When the Bi1 C6 Ga3 Hf10 Tl1 (0001) surface [P3m1, #156] is calculated with r2SCAN meta-GGA, the surface energy is 0.10 J/m².
We ran r2SCAN meta-GGA on the C1 N3 Ti6 (2 0 -3) surface [P2₁/m, #11] and found that its surface energy is 2.20 J/m².
When the Cd1 Ga3 Ge1 Y2 (1 1 -3) surface [P2₁/m, #11] is calculated with r2SCAN meta-GGA, the surface energy is 0.83 J/m².
We ran r2SCAN meta-GGA on the Al1 Ru1 Y2 (1 1 1) surface [Fm-3m, #225] and found that its surface energy is 1.07 J/m².
When the Os1 Re3 Zr2 (2-1-13) surface [R-3, #148] is calculated with r2SCAN meta-GGA, the surface energy is 2.97 J/m².
When the ordered Hf₀.₅Zr₀.₅O₂ (2 0 1) surface [P2₁, #4] is calculated with r2SCAN meta-GGA, the surface energy is 1.50 J/m².
We ran r2SCAN meta-GGA on the (001) surface of K3BiPa2O9 [Cmmm] and found that its surface energy is 0.96 J/m².
We ran r²SCAN+rVV10 on the (10-2) surface of VO2F·H2O [P21] and found that its surface energy is 0.37 J/m².
When the (113) surface of Pt4Cu2ZnAl [P4/mmm] is calculated with r2SCAN meta-GGA, the surface energy is 1.76 J/m².
We ran r2SCAN meta-GGA on the Cu1 Mn1 S2 (1 0 0) surface [Cm, #8] and found that its surface energy is 0.46 J/m².
We ran r2SCAN meta-GGA on the Ge1 Sc1 Ta1 (10-12) surface [P-62m, #189] and found that its surface energy is 1.98 J/m².
We ran r2SCAN meta-GGA on the Rh2 Sc5 (3 0 -1) surface [C2/c, #15] and found that its surface energy is 1.40 J/m².